ZnPb4Se2Te3 (space group I-4m2) by GGA-PBEsol (remark: without LO-TO splitting) => highest zone-center phonon 161 cm⁻¹
SrS₂ (strontium disulfide) (space group No. 140) by GGA-PBEsol => shear modulus (Hill average) 30.96 GPa, Young's modulus (Hill average) 78.06 GPa, elastic constant C11 87.31 GPa, elastic constant C12 54.79 GPa, elastic constant C13 28.00 GPa